Computed values

According to the study of a defect in HSE06 (with r2SCAN's lattice and size correction), fluorine incorporated on the oxygen sublattice (FO) in geikielite (TiMgO3) has a fluorine donor binding energy below the conduction band edge with the HSE06 hybrid functional of 1.14 eV and a deepest defect transition level measured from the nearer of the VBM and CBM (HSE06) of 1.14 eV.
According to DFT-r2SCAN, Pt21Ru3Y8 (#225) has a modulus of elasticity in shear of 79 GPa and a modulus of elasticity in tension of 206 GPa.
At the the study of doping limits (r2SCAN, against HSE06's band edges) level, cubic perovskite SnBaO3 shows a p-type doping limit relative to the valence band maximum of 0.75 eV and an n-type doping limit (E_CBM − EF) of -1.79 eV.
According to r2SCAN+rVV10, the Y3O3ClF2 (10-18) surface (#164) has a surface energy per unit area of 0.69 J/m².
According to DFT-r2SCAN, Nb2TaAuO8 (#15) has a magnetic moment per atom of 0.00 μ_B/atom.
At the the study of a defect (r2SCAN, against HSE06's band edges) level, lithium incorporated on the zinc sublattice (LiZn) in ordered Cd0.5Zn0.5Te (#122) shows a defect formation enthalpy at mid-gap EF under the growth conditions most favourable to the defect of 0.06 eV.
According to DFT-r2SCAN, the (001) surface of Cs2Ni(CN)4 (I4/mcm) (no spin) has an E_vac − E_VBM of 5.00 eV.
At the DD-RSH-CAM with spin-orbit coupling level, B2AsP (#33) shows a calculated difference between the lowest direct and fundamental band gaps (E_dir − Eg) in DD-RSH-CAM of 0.00 eV.
According to DFT-PBEsol, Ti12O23 (#12) has a bulk modulus K of 183 GPa.
At the DFT-r2SCAN level, Os3Nd2CaSi9 (#42) shows a modulus of elasticity in shear of 58 GPa and a modulus of elasticity in tension of 151 GPa.
At the DFT-r2SCAN level, BiHgNb6 (#63) shows a volume of 20.6 Å3/atom.
At the DFT-r2SCAN level, Mn4SiSe8 (#216) shows a volume of 21.8 Å3/atom.